NiGeTaO6 (P42nm) / r2SCAN+U / occupation n_5d per Ta atom 2.3 / occupied Ta 5d band centre relative to the VBM -4.20 eV / occupation n_2p per O atom 5.0 / occupied O 2p band centre relative to the VBM -3.05 eV
K3PtH5 (P4/mbm) / r2SCAN shifted to the HSE06 gap / direct-transition absorption onset at α = 1 × 10⁴ cm⁻¹ 4.53 eV / calculated energy difference ΔE (absorption onset minus band gap) 0.37 eV / direct-transition absorption onset at α = 10 × 10⁴ cm⁻¹ 4.65 eV / direct contribution to the absorption coefficient at 589 nm 0.00 per μm / theoretical maximum power conversion efficiency of a 0.5 μm thick solar cell from direct absorption 0.0 %